DFT results

Li$_2$PbF$_6$ [P$\bar{3}$1m] by optB88-vdW (remark: doubtful) => hole effective mass m$_h$* harmonically averaged over directions 7.888 m_e